Calculated properties

## Rh(CH3C(CH2)CH3)(PF3)2 adsorbed on Al/Rh-terminated RhAl(110)
rev-vdW-DF2 results
remark: a bond is so stretched that an adsorbate may be little more than its pieces; some starts fell apart, so it may be short-lived
minimum adsorbate–surface Rh–Al distance: 2.44 Å
d_min(Rh_ads-Rh_surf): 2.97 Å
length of the longest C-C bond within the adsorbed species: 1.50 Å
Rh–P bond length in the adsorbate: 2.19 Å
maximum F–P bond distance in the adsorbate: 1.60 Å